DFT results

A (110) film of FeCo5Al4 (thickness ≈ 8 Å) was studied in DFT-r2SCAN (remark: doubtful), where its work function Φ equals 4.89 eV.